Computed values

rev-vdW-DF2 predicts that 1T-iridium ditelluride (-1.5% (11$\bar{2}$0) biaxial strain) has a density of states within about 0.2 eV of the Fermi energy of 0.635 states/eV per atom, an average Fermi velocity of 5.226 10⁵ m/s, an E$_{strained}$ − E$_{unstrained}$ of 3.225 meV/atom and an average in-plane stress (tensile positive) of -1.470 GPa.
r²SCAN gives Ba$_2$PbSnO$_6$ (space group No. 123) (under uniaxial strain of -1% in the [110] direction) (remark: doubtful: the average over energy may be far from the value at the Fermi level itself, and can even change the other way) a density of states within about 0.2 eV of the Fermi energy of 0.185 states/eV per atom.
r²SCAN predicts that titanium monosilicide (TiSi) (space group No. 65) (under uniaxial strain of +2% in the [010] direction) has a density of states within about 0.2 eV of the Fermi energy of 0.550 states/eV per atom, an E$_{strained}$ − E$_{unstrained}$ of 1.949 meV/atom and a uniaxial stress (+ tensile, − compressive) of 2.013 GPa.
rev-vdW-DF2 gives WNbSe$_2$Te$_2$ (space group No. 156) (remark: doubtful: the average over energy may be far from the value at the Fermi level itself, and can even change the other way) a density of states within about 0.2 eV of the Fermi energy of 0.561 states/eV per atom.
WC predicts that SrCoNO2 (space group P4/mmm) has a density of states within about 0.2 eV of the Fermi energy of 0.709 states/eV per atom.
GGA-PBE gives TiReSe$_4$ (space group No. 187) a density of states within about 0.2 eV of the Fermi energy of 0.712 states/eV per atom.
r2SCAN+rVV10 predicts that Sn$_2$PbSi (space group No. 156) has a density of states within about 0.2 eV of the Fermi energy of 0.142 states/eV per atom.
LAK predicts that ordered Sn$_{0.4}$Si$_{0.1}$Ge$_{0.5}$ (space group No. 44) (remark: doubtful) has a density of states within about 0.2 eV of the Fermi energy of 0.026 states/eV per atom.
AM05 gives trilithium antimonide (Li$_3$Sb) (space group No. 123) a density of states within about 0.2 eV of the Fermi energy of 0.461 states/eV per atom and an average Fermi velocity of 5.608 10⁵ m/s.
r²SCAN predicts that PtFe$_5$ (space group No. 164) has a density of states within about 0.2 eV of the Fermi energy of 0.630 states/eV per atom, a spin polarisation of the electronic states near the Fermi level of -55.67 % and a maximum atom-resolved spin moment of 2.973 μ_B.
DFT-LDA gives tin ditelluride (SnTe$_2$) (space group No. 186) (remark: doubtful) a density of states within about 0.2 eV of the Fermi energy of 0.501 states/eV per atom.
PW91 gives Pt$_4$AgLiIn$_2$ (space group No. 123) a density of states within about 0.2 eV of the Fermi energy of 0.266 states/eV per atom.
LDA+U predicts that SnCuO2 (space group P4mm) has a density of states within about 0.2 eV of the Fermi energy of 0.413 states/eV per atom and an average Fermi velocity of 3.384 10⁵ m/s.
SCAN gives ordered Sr$_{0.5}$Ca$_{0.5}$AlO$_3$ (space group No. 123) (under 3 GPa) a density of states within about 0.2 eV of the Fermi energy of 0.606 states/eV per atom.
r2SCAN+D4 gives MgAg (space group No. 166) ((0001)-plane biaxial strain: -4.5%, cell clamped out of plane) a density of states within about 0.2 eV of the Fermi energy of 0.294 states/eV per atom, an average Fermi velocity of 11.15 10⁵ m/s, an E$_{strained}$ − E$_{unstrained}$ of 45.52 meV/atom and an average in-plane stress (tensile positive) of -9.848 GPa.
PBE+rVV10L gives Sr2TiTaO6 (space group P4/mmm) (+3% uniaxial strain along [100]) a density of states within about 0.2 eV of the Fermi energy of 0.229 states/eV per atom.
GGA-PBE gives Fe2CoCu (space group P2/m) (+3.6% biaxial strain in the (001) plane) a density of states within about 0.2 eV of the Fermi energy of 0.960 states/eV per atom, an average Fermi velocity of 2.726 10⁵ m/s, a spin polarisation of the electronic states near the Fermi level of -62.85 %, a maximum atom-resolved spin moment of 2.637 μ_B, an E$_{strained}$ − E$_{unstrained}$ of 27.59 meV/atom and an average in-plane stress (tensile positive) of 9.628 GPa.
DFT-LDA gives TiPdSi$_2$ (space group No. 11) (-1.2% (100) biaxial strain) a density of states within about 0.2 eV of the Fermi energy of 0.329 states/eV per atom, an E$_{strained}$ − E$_{unstrained}$ of 2.557 meV/atom and an average in-plane stress (tensile positive) of -2.381 GPa.
GGA-PBEsol gives ReMoO$_6$ (space group No. 99) (under uniaxial strain of +1% in the [100] direction) a density of states within about 0.2 eV of the Fermi energy of 0.165 states/eV per atom, an E$_{strained}$ − E$_{unstrained}$ of 0.865 meV/atom and a uniaxial stress (+ tensile, − compressive) of 2.154 GPa.
PW91 gives a two-dimensional crystal of niobium(IV) telluride (NbTe$_2$) (same cell size and shape as VTe$_2$) a density of states within about 0.2 eV of the Fermi energy of 0.761 states/eV per atom.
GGA-PBE predicts that Cu$_6$ZnGe (space group No. 187) has a density of states within about 0.2 eV of the Fermi energy of 0.304 states/eV per atom.
r²SCAN gives hcp Ru (space group P63/mmc) a density of states within about 0.2 eV of the Fermi energy of 0.795 states/eV per atom and an average Fermi velocity of 6.631 10⁵ m/s.
GGA-PBE predicts that ZrNbO$_4$ (space group No. 123) (strained +1.12% in shear between [110] and [001]) has a density of states within about 0.2 eV of the Fermi energy of 0.721 states/eV per atom.
GGA-PBEsol predicts that Fe$_3$PdN (space group No. 221) has a density of states within about 0.2 eV of the Fermi energy of 0.895 states/eV per atom, a spin polarisation of the electronic states near the Fermi level of -56.32 % and a maximum atom-resolved spin moment of 2.500 μ_B.
WC gives PbBi (space group No. 166) a density of states within about 0.2 eV of the Fermi energy of 0.559 states/eV per atom and an average Fermi velocity of 11.43 10⁵ m/s.
GGA-PBE predicts that GaInNAs (space group P3m1) has a density of states within about 0.2 eV of the Fermi energy of 0.111 states/eV per atom, a Voigt–Reuss–Hill shear modulus of 37.59 GPa, a Young's modulus (Voigt–Reuss–Hill average) of 97.51 GPa, an elastic modulus C$_{11}$ of 133.2 GPa, an elastic modulus C$_{12}$ of 60.85 GPa and an elastic modulus C$_{13}$ of 41.05 GPa.
rVV10 gives ordered In$_2$S$_{1.5}$Te$_{1.5}$ (space group No. 12) (+2% (100) biaxial strain) (remark: doubtful) a density of states within about 0.2 eV of the Fermi energy of 0.224 states/eV per atom.
GGA-PBE gives Zr$_2$Ta$_3$C$_5$ (space group No. 12) (+2.25% (001) biaxial strain) a density of states within about 0.2 eV of the Fermi energy of 0.295 states/eV per atom.
r²SCAN predicts that CuSn$_4$ (space group No. 68) has a density of states within about 0.2 eV of the Fermi energy of 0.399 states/eV per atom.
LAK gives ErP$_2$ (space group No. 191) a density of states within about 0.2 eV of the Fermi energy of 0.868 states/eV per atom, an average Fermi velocity of 4.296 10⁵ m/s, a spin polarisation of the electronic states near the Fermi level of -57.18 % and a maximum atom-resolved spin moment of 2.707 μ_B.
r²SCAN predicts that a sheet of WHfS4 (on the lattice of WMoS4) has a density of states within about 0.2 eV of the Fermi energy of 0.392 states/eV per atom.
rVV10 predicts that HfSiGe2 (space group P-4m2) has a density of states within about 0.2 eV of the Fermi energy of 0.449 states/eV per atom and an average Fermi velocity of 3.072 10⁵ m/s.